Simulation summary

When Sn2InAg7 (C2/m) is calculated with PET-OMat-S (machine-learned potential), the formation energy from the elements is -0.01 eV/atom.
We ran GGA-PBEsol on Al2NiIr2Ru3 (P4/mmm) and found that its formation energy from the elements is -0.28 eV/atom.
When Co5Ta (Cmmm) is calculated with r2SCAN meta-GGA, the formation energy from the elements is -0.03 eV/atom.
We ran HSE06 hybrid DFT on CrSb3S8 (R-3m) (remark: doubtful: it includes the strain energy of another functional's geometry) and found that its formation energy from the elements is -0.29 eV/atom.
We ran GGA-PBEsol on Nb2TaSi5Ge (P1) and found that its formation energy from the elements is -0.59 eV/atom.
When Ga2SeSTe (Cc) is calculated with HSE06 hybrid DFT, the formation energy from the elements is -0.65 eV/atom.
Experiment gives CdO (monteponite, Fm-3m) a formation enthalpy of -61.7 kcal/mol, or -1.34 eV/atom (298 K). When CdO (I4/m) is calculated with LAK (remark: doubtful: it includes the strain energy of another functional's geometry), the formation energy from the elements is -1.25 eV/atom.
We ran MS2 on Al2ScSi2 (P-3m1) (remark: doubtful: it includes the strain energy of another functional's geometry) and found that its formation energy from the elements is -0.29 eV/atom.